compound; symmetry; theory; calculated largest gap near EF [eV]; calculated energy gap between occupied and unoccupied states [eV]
CaCdI4; C2/m; N12-SX; 3.253; 3.253